Calculated properties

Within DFT-PBEsol, rhombohedral InGaN2 (space group R3m, no. 160) is found to have an a of 3.350 angstrom and a lattice constant c of 16.55 angstrom.
triclinic Hf2ZrTiCl16 (space group P1, no. 1) was studied in PBE+D3(BJ), where its ρ equals 3.302 g/cm^3, its mean nearest-neighbour distance equals 2.351 angstrom, its a equals 6.267 angstrom, its b-axis length equals 7.352 angstrom, its lattice constant c equals 11.85 angstrom and its Zr–neighbour distance averaged over the 6 closest atoms equals 2.499 angstrom.
Within RPBE, a neutral O vacancy (site 5 of 6) in monoclinic GaAl3O6 (space group Cm, no. 8) (30-atom simulation cell, with respect to the elemental phases) (remark: doubtful: it includes the strain energy of another functional's geometry) is found to have an E_f of 4.8 eV.
The (100) surface of orthorhombic ZnSb (space group Pbca) (9.4 Å film) was studied in DFT (LDA), where its ionization energy equals 5.0 eV.
a (100)-oriented orthorhombic HfTiN surface (space group Pmn21, no. 31) (7.9 Å slab) was studied in PBE+rVV10L (remark: doubtful: it includes the strain energy of another functional's geometry), where its surface energy equals 2.7 J/m2.
Within HSE03, trigonal Pb2SnS2Te (space group P3m1, no. 156) is found to have a calculated minimum vertical band gap of 0.601 eV.
Within LAK, a thin (110)-oriented layer of aluminum arsenide (with a thickness of about 8 Å) is found to have an ionization energy of 5.6 eV.
Within DFT (r2SCAN), C at the N position (site 4 of 6) in monoclinic Sc3Ga2AlN6 (space group Cm, no. 8) (1 out of 18) is found to have a calculated maximum bandgap in the neighbourhood of the Fermi energy of 1.654 eV and a calculated electronic gap between occupied and empty levels of 0.563 eV.